Calculated properties

At the a learned potential, quasi-harmonic to first order, on a structure that the potential relaxed and DFT didn't level, tetragonal ZrGeO$_4$ (space group I4$_1$/a) shows a thermal expansion coefficient along the c axis at 300 K from a machine-learned potential of 6.4 ppm/K.

At the a learned potential, quasi-harmonic to first order, on a structure that the potential relaxed and DFT didn't level, hexagonal SnGaV$_4$C$_2$ (space group P-6m2) shows a thermal expansion coefficient along the c axis at 300 K from a machine-learned potential of 10.0 ppm/K.

At the a learned potential, quasi-harmonic to first order, on a structure that the potential relaxed and DFT didn't level, tetragonal Cu$_2$PdTi$_2$ (space group P4/nmm) shows a thermal expansion coefficient along the c axis at 300 K from a machine-learned potential of 11.0 ppm/K.

According to a learned potential, quasi-harmonic to first order, on a structure that the potential relaxed and DFT didn't, Hf2ZrSi2 (space group Pmc21) has a thermal expansion coefficient along the c axis at 300 K from a machine-learned potential of 6.3 ppm/K.

According to a learned potential, quasi-harmonic to first order, on a structure that the potential relaxed and DFT didn't, CoAl2O4 (space group Fd-3m) has a thermal expansion coefficient along the c axis at 300 K from a machine-learned potential of 5.2 ppm/K. In the lab, CoAl2O4 (Fd-3m) shows a linear thermal expansion coefficient of 8.7 10⁻⁶/K (spinel, listed for 800 °C).

At the a learned potential, quasi-harmonic to first order, on a structure that the potential relaxed and DFT didn't level, orthorhombic Ti$_3$CAs (space group Cmcm) shows a thermal expansion coefficient along the c axis at 300 K from a machine-learned potential of 5.9 ppm/K.